Relaxed structures from a DFT study of the etch step *Cu + *OH + HBr(g) → *Cu-Br + H2O(g) (HBr turning OH into H2O; once the site has reacted with 1 HBr) on bare Cu2O(111)

They can include metastable forms, forms that only their symmetry keeps from distorting, and reference structures, such as a clean host or a free molecule. Many lattices were held, and may come from another functional. Learned potentials proposed many of the starting structures, and made any amorphous part.

A slab (2 Br, 64 Cu, 2 H and 32 O atoms), relaxed in r2SCAN+rVV10 with the first 48 atoms held:
100
Lattice="11.9648 0 0 -5.9824 10.3618 0 0 0 25" pbc="T T F"
O 3.5 1.739 6
O 9.482 1.739 6
O 0.509 6.92 6
O 6.491 6.92 6
Cu -1.04 2.603 6.627
Cu 4.942 2.603 6.627
Cu -4.031 7.784 6.627
Cu 1.951 7.784 6.627
Cu 3.378 0.077 6.687
Cu 9.361 0.077 6.687
Cu 2.124 2.662 6.716
Cu 8.107 2.662 6.716
Cu 0.387 5.258 6.687
Cu 6.369 5.258 6.687
Cu -0.867 7.843 6.716
Cu 5.116 7.843 6.716
O 0.505 3.472 7.111
O 6.487 3.472 7.111
O -2.486 8.653 7.111
O 3.496 8.653 7.111
Cu -2.011 4.684 7.224
Cu 3.971 4.684 7.224
Cu -5.002 9.865 7.224
Cu 0.98 9.865 7.224
O -0.15 0.395 8.472
O 5.833 0.395 8.472
O -3.141 5.576 8.472
O 2.841 5.576 8.472
Cu 0.05 3.676 8.914
Cu 6.032 3.676 8.914
Cu -2.941 8.857 8.914
Cu 3.041 8.857 8.914
Cu 1.334 1.229 9.211
Cu 4.325 1.218 9.158
Cu 7.316 1.229 9.211
Cu 10.307 1.218 9.158
Cu -1.658 6.41 9.211
Cu 1.334 6.399 9.158
Cu 4.325 6.41 9.211
Cu 7.316 6.399 9.158
Cu 2.772 3.872 9.252
Cu 8.754 3.872 9.252
Cu -0.219 9.053 9.252
Cu 5.763 9.053 9.252
O 2.842 2.11 9.836
O 8.824 2.11 9.836
O -0.149 7.291 9.836
O 5.833 7.291 9.836
O 5.723 3.738 10.745
O -0.303 3.938 10.734
O -3.294 9.06 10.735
O 2.848 8.928 10.769
Cu -1.709 9.846 11.312
Cu -4.771 10.015 11.334
Cu 5.812 2.01 11.418
Cu 7.196 4.631 11.441
Cu -3.285 7.338 11.416
Cu 4.262 9.918 11.433
Cu -0.31 2.263 11.513
Cu 4.261 4.61 11.46
Cu 1.215 4.702 11.454
Cu -1.785 4.776 11.464
Cu 2.807 7.217 11.469
Cu 1.36 9.763 11.476
Cu 2.631 2.017 11.653
Cu 8.722 2.047 11.661
Cu 5.845 7.073 11.662
Cu -0.312 7.409 11.654
O 5.819 0.26 12.027
O -0.285 0.518 12.088
O 2.759 5.479 12.103
O 8.645 5.609 12.069
O 2.368 1.94 13.477
O 8.672 1.976 13.493
O 5.904 6.797 13.491
O -0.415 7.613 13.474
Cu 6.005 9.739 13.539
Cu 4.802 0.374 13.627
Cu 1.347 8.151 13.685
Cu 8.866 0.193 13.81
Cu 10.074 3.127 13.803
Cu -0.431 5.8 13.806
Cu 7.002 2.666 13.875
Cu 1.027 3.105 13.86
Cu 5.663 5.017 13.902
Cu 8.742 5.501 13.916
Cu 2.503 5.635 13.927
Cu 4.437 7.818 13.877
Cu 3.991 2.655 13.956
Cu 2.411 0.207 14.11
Cu -1.982 8.382 14.057
Cu 7.251 7.858 14.172
O -0.417 4.058 14.536
O 2.963 8.814 14.486
O 5.5 3.357 14.579
O -3.483 8.952 14.891
H 2.858 8.668 15.441
H -0.498 4.155 15.5
Br 8.868 5.317 16.122
Br 2.193 5.987 16.103

A slab (2 Br, 64 Cu and 31 O atoms), relaxed in r2SCAN+rVV10 with the first 48 atoms held:
97
Lattice="11.9648 0 0 -5.9824 10.3618 0 0 0 25" pbc="T T F"
O 3.5 1.739 6
O 9.482 1.739 6
O 0.509 6.92 6
O 6.491 6.92 6
Cu -1.04 2.603 6.627
Cu 4.942 2.603 6.627
Cu -4.031 7.784 6.627
Cu 1.951 7.784 6.627
Cu 3.378 0.077 6.687
Cu 9.361 0.077 6.687
Cu 2.124 2.662 6.716
Cu 8.107 2.662 6.716
Cu 0.387 5.258 6.687
Cu 6.369 5.258 6.687
Cu -0.867 7.843 6.716
Cu 5.116 7.843 6.716
O 0.505 3.472 7.111
O 6.487 3.472 7.111
O -2.486 8.653 7.111
O 3.496 8.653 7.111
Cu -2.011 4.684 7.224
Cu 3.971 4.684 7.224
Cu -5.002 9.865 7.224
Cu 0.98 9.865 7.224
O -0.15 0.395 8.472
O 5.833 0.395 8.472
O -3.141 5.576 8.472
O 2.841 5.576 8.472
Cu 0.05 3.676 8.914
Cu 6.032 3.676 8.914
Cu -2.941 8.857 8.914
Cu 3.041 8.857 8.914
Cu 1.334 1.229 9.211
Cu 4.325 1.218 9.158
Cu 7.316 1.229 9.211
Cu 10.307 1.218 9.158
Cu -1.658 6.41 9.211
Cu 1.334 6.399 9.158
Cu 4.325 6.41 9.211
Cu 7.316 6.399 9.158
Cu 2.772 3.872 9.252
Cu 8.754 3.872 9.252
Cu -0.219 9.053 9.252
Cu 5.763 9.053 9.252
O 2.842 2.11 9.836
O 8.824 2.11 9.836
O -0.149 7.291 9.836
O 5.833 7.291 9.836
O -0.229 3.741 10.731
O 5.713 3.94 10.716
O 2.644 9.043 10.71
O -3.16 8.931 10.751
Cu -1.704 9.928 11.339
Cu 4.237 4.83 11.381
Cu -4.675 9.734 11.437
Cu 4.168 9.825 11.406
Cu 1.232 10.013 11.405
Cu -0.208 2.042 11.493
Cu 5.76 2.25 11.456
Cu -1.698 4.605 11.456
Cu 1.232 4.607 11.487
Cu 7.243 4.673 11.474
Cu -3.169 7.221 11.467
Cu 2.693 7.354 11.463
Cu 2.823 1.892 11.667
Cu 8.787 2.12 11.68
Cu -0.13 7.098 11.673
Cu 5.708 7.236 11.665
O 11.73 0.238 11.96
O 2.691 5.61 12.037
O 5.719 0.523 12.052
O 8.769 5.491 12.126
O 2.835 1.645 13.493
O 8.848 2.193 13.515
O -0.04 6.808 13.498
O 5.625 7.211 13.499
Cu -0.429 9.736 13.543
Cu 2.775 4.566 13.601
Cu 1.169 2.682 13.695
Cu -1.295 2.88 13.701
Cu 7.203 3.013 13.74
Cu 0.104 4.873 13.706
Cu 8.718 0.376 13.771
Cu -0.217 0.56 13.774
Cu -2.57 5.16 13.838
Cu 5.537 5.383 13.798
Cu 7.304 7.938 13.771
Cu 1.291 8.018 13.831
Cu 4.091 8.2 13.754
Cu 4.256 2.717 13.881
Cu -1.596 7.7 13.937
Cu -2.97 10.206 13.855
O 5.66 3.693 14.409
O 2.638 9.055 14.392
O -3.102 8.514 14.471
Br -1.474 4.629 15.721
Br 0.228 1.291 15.82

A slab (2 Br, 64 Cu and 31 O atoms), relaxed in r2SCAN+rVV10 with the first 48 atoms held:
97
Lattice="11.9648 0 0 -5.9824 10.3618 0 0 0 25" pbc="T T F"
O 3.5 1.739 6
O 9.482 1.739 6
O 0.509 6.92 6
O 6.491 6.92 6
Cu -1.04 2.603 6.627
Cu 4.942 2.603 6.627
Cu -4.031 7.784 6.627
Cu 1.951 7.784 6.627
Cu 3.378 0.077 6.687
Cu 9.361 0.077 6.687
Cu 2.124 2.662 6.716
Cu 8.107 2.662 6.716
Cu 0.387 5.258 6.687
Cu 6.369 5.258 6.687
Cu -0.867 7.843 6.716
Cu 5.116 7.843 6.716
O 0.505 3.472 7.111
O 6.487 3.472 7.111
O -2.486 8.653 7.111
O 3.496 8.653 7.111
Cu -2.011 4.684 7.224
Cu 3.971 4.684 7.224
Cu -5.002 9.865 7.224
Cu 0.98 9.865 7.224
O -0.15 0.395 8.472
O 5.833 0.395 8.472
O -3.141 5.576 8.472
O 2.842 5.576 8.472
Cu 0.05 3.676 8.914
Cu 6.032 3.676 8.914
Cu -2.941 8.857 8.914
Cu 3.041 8.857 8.914
Cu 1.334 1.229 9.211
Cu 4.325 1.218 9.158
Cu 7.316 1.229 9.211
Cu 10.308 1.218 9.158
Cu -1.658 6.41 9.211
Cu 1.334 6.399 9.158
Cu 4.325 6.41 9.211
Cu 7.316 6.399 9.158
Cu 2.772 3.872 9.252
Cu 8.754 3.872 9.252
Cu -0.219 9.053 9.252
Cu 5.763 9.053 9.252
O 2.842 2.11 9.836
O 8.824 2.11 9.836
O -0.149 7.291 9.836
O 5.833 7.291 9.836
O 5.697 3.672 10.734
O -0.332 3.972 10.687
O 2.862 9.013 10.743
O -3.316 9.086 10.719
Cu -1.703 9.812 11.296
Cu 5.805 1.951 11.429
Cu 4.243 4.588 11.418
Cu 7.155 4.602 11.4
Cu 1.177 4.745 11.448
Cu 2.81 7.29 11.4
Cu -3.315 7.374 11.401
Cu -4.761 10.038 11.385
Cu 4.293 10.019 11.364
Cu -1.805 4.789 11.468
Cu 1.347 9.772 11.467
Cu -0.296 2.348 11.576
Cu 2.6 2.027 11.673
Cu 8.818 1.99 11.679
Cu 5.756 7.058 11.664
Cu -0.281 7.313 11.679
O 2.771 5.547 11.996
O 8.578 5.633 11.996
O 5.802 0.214 12.072
O -0.239 0.595 12.086
O 8.942 1.874 13.513
O 2.298 1.954 13.508
O 5.729 6.755 13.495
O -0.386 7.304 13.519
Cu 5.627 9.728 13.528
Cu 4.711 0.227 13.621
Cu -1.63 3.233 13.586
Cu 0.887 3.287 13.603
Cu -0.388 5.345 13.613
Cu 7.235 2.567 13.73
Cu 8.992 0.05 13.782
Cu 4.018 2.568 13.819
Cu 5.67 4.934 13.756
Cu -3.008 5.328 13.774
Cu 2.262 5.405 13.772
Cu 1.298 8.037 13.758
Cu 4.254 7.783 13.902
Cu 7.132 7.861 13.948
Cu -1.967 8.179 13.897
Cu 2.342 0.168 13.955
O 5.634 3.209 14.273
O 2.83 8.731 14.421
O -3.491 8.854 14.607
Br -2.253 4.546 15.719
Br 1.452 4.615 15.704

A slab (2 Br, 64 Cu and 31 O atoms), relaxed in r2SCAN+rVV10 with the first 48 atoms held:
97
Lattice="11.9648 0 0 -5.9824 10.3618 0 0 0 25" pbc="T T F"
O 3.5 1.739 6
O 9.482 1.739 6
O 0.509 6.92 6
O 6.491 6.92 6
Cu -1.04 2.603 6.627
Cu 4.942 2.603 6.627
Cu -4.031 7.784 6.627
Cu 1.951 7.784 6.627
Cu 3.378 0.077 6.687
Cu 9.361 0.077 6.687
Cu 2.124 2.662 6.716
Cu 8.107 2.662 6.716
Cu 0.387 5.258 6.687
Cu 6.369 5.258 6.687
Cu -0.867 7.843 6.716
Cu 5.116 7.843 6.716
O 0.505 3.472 7.111
O 6.487 3.472 7.111
O -2.486 8.653 7.111
O 3.496 8.653 7.111
Cu -2.011 4.684 7.224
Cu 3.971 4.684 7.224
Cu -5.002 9.865 7.224
Cu 0.98 9.865 7.224
O -0.15 0.395 8.472
O 5.833 0.395 8.472
O -3.141 5.576 8.472
O 2.841 5.576 8.472
Cu 0.05 3.676 8.914
Cu 6.032 3.676 8.914
Cu -2.941 8.857 8.914
Cu 3.041 8.857 8.914
Cu 1.334 1.229 9.211
Cu 4.325 1.218 9.158
Cu 7.316 1.229 9.211
Cu 10.307 1.218 9.158
Cu -1.658 6.41 9.211
Cu 1.334 6.399 9.158
Cu 4.325 6.41 9.211
Cu 7.316 6.399 9.158
Cu 2.772 3.872 9.252
Cu 8.754 3.872 9.252
Cu -0.219 9.053 9.252
Cu 5.763 9.053 9.252
O 2.842 2.11 9.836
O 8.824 2.11 9.836
O -0.149 7.291 9.836
O 5.833 7.291 9.836
O -0.298 3.749 10.713
O 5.766 3.957 10.723
O -3.159 8.955 10.743
O 2.627 8.958 10.719
Cu -1.725 9.992 11.308
Cu 1.206 4.581 11.412
Cu -1.692 4.799 11.351
Cu -4.671 9.779 11.396
Cu 4.139 9.8 11.395
Cu 1.226 9.971 11.396
Cu -0.279 2.066 11.53
Cu 5.716 2.257 11.454
Cu 4.251 4.735 11.454
Cu 7.234 4.827 11.464
Cu -3.161 7.282 11.537
Cu 2.654 7.25 11.455
Cu 2.781 1.943 11.665
Cu 8.676 1.959 11.693
Cu -0.286 7.043 11.67
Cu 5.726 7.283 11.665
O 11.713 0.245 11.903
O 5.73 0.517 12.042
O 2.686 5.5 12.073
O -3.186 5.566 12.205
Cu 8.977 4 13.221
O 2.705 1.814 13.489
O -0.39 6.655 13.488
O 5.584 7.384 13.494
Cu -0.551 9.693 13.488
O 8.601 2.112 13.596
Cu -0.452 4.683 13.593
Cu 8.436 0.244 13.717
Cu 0.997 2.707 13.658
Cu 3.94 8.181 13.714
Cu 2.856 0.012 13.841
Cu -0.098 0.283 13.757
Cu 4.152 2.904 13.777
Cu 2.192 5.019 13.795
Cu 5.551 5.562 13.778
Cu 1.013 7.823 13.812
Cu 7.222 8.172 13.809
Cu 6.918 2.906 13.862
Cu -1.804 7.736 13.923
Cu -1.361 2.376 13.973
O 2.381 8.89 14.28
O 5.515 3.88 14.412
O -3.177 8.709 14.529
Br 1.076 4.373 15.642
Br 11.339 0.932 15.849

A slab (2 Br, 64 Cu and 31 O atoms), relaxed in r2SCAN+rVV10 with the first 48 atoms held:
97
Lattice="11.9648 0 0 -5.9824 10.3618 0 0 0 25" pbc="T T F"
O 3.5 1.739 6
O 9.482 1.739 6
O 0.509 6.92 6
O 6.491 6.92 6
Cu -1.04 2.603 6.627
Cu 4.942 2.603 6.627
Cu -4.031 7.784 6.627
Cu 1.951 7.784 6.627
Cu 3.378 0.077 6.687
Cu 9.361 0.077 6.687
Cu 2.124 2.662 6.716
Cu 8.107 2.662 6.716
Cu 0.387 5.258 6.687
Cu 6.369 5.258 6.687
Cu -0.867 7.843 6.716
Cu 5.116 7.843 6.716
O 0.505 3.472 7.111
O 6.487 3.472 7.111
O -2.486 8.653 7.111
O 3.496 8.653 7.111
Cu -2.011 4.684 7.224
Cu 3.971 4.684 7.224
Cu -5.002 9.865 7.224
Cu 0.98 9.865 7.224
O -0.15 0.395 8.472
O 5.833 0.395 8.472
O -3.141 5.576 8.472
O 2.841 5.576 8.472
Cu 0.05 3.676 8.914
Cu 6.032 3.676 8.914
Cu -2.941 8.857 8.914
Cu 3.041 8.857 8.914
Cu 1.334 1.229 9.211
Cu 4.325 1.218 9.158
Cu 7.316 1.229 9.211
Cu 10.307 1.218 9.158
Cu -1.658 6.41 9.211
Cu 1.334 6.399 9.158
Cu 4.325 6.41 9.211
Cu 7.316 6.399 9.158
Cu 2.772 3.872 9.252
Cu 8.754 3.872 9.252
Cu -0.219 9.053 9.252
Cu 5.763 9.053 9.252
O 2.842 2.11 9.836
O 8.824 2.11 9.836
O -0.149 7.291 9.836
O 5.833 7.291 9.836
O 5.693 3.676 10.733
O -0.335 3.976 10.686
O 2.861 9.009 10.743
O -3.317 9.089 10.719
Cu -1.704 9.812 11.298
Cu 5.805 1.953 11.427
Cu 4.242 4.587 11.432
Cu 7.151 4.605 11.402
Cu 1.178 4.748 11.443
Cu 2.809 7.289 11.408
Cu -3.319 7.38 11.409
Cu -4.759 10.04 11.394
Cu 4.297 10.019 11.35
Cu -1.805 4.793 11.474
Cu 1.345 9.768 11.468
Cu -0.305 2.351 11.574
Cu 2.598 2.049 11.673
Cu 8.819 1.973 11.678
Cu 5.757 7.062 11.666
Cu -0.293 7.318 11.68
O 2.768 5.546 12.008
O 8.576 5.636 11.996
O 5.803 0.216 12.071
O -0.238 0.597 12.082
O 8.943 1.845 13.511
O 2.302 2.005 13.508
O 5.73 6.772 13.498
O -0.414 7.312 13.519
Cu 5.565 9.749 13.535
Cu 4.71 0.253 13.618
Cu -1.646 3.223 13.589
Cu 0.863 3.303 13.605
Cu -0.431 5.353 13.62
Cu 7.246 2.562 13.726
Cu 8.986 0.026 13.803
Cu 4.03 2.602 13.808
Cu 5.687 4.949 13.756
Cu -3.045 5.292 13.771
Cu 2.22 5.437 13.774
Cu 1.276 8.035 13.766
Cu 4.244 7.777 13.922
Cu 7.119 7.906 13.932
Cu -1.985 8.21 13.887
Cu 2.343 0.219 13.952
O 5.651 3.224 14.269
O 2.81 8.71 14.447
O -3.505 8.901 14.589
Br -2.355 4.502 15.733
Br 1.344 4.67 15.691
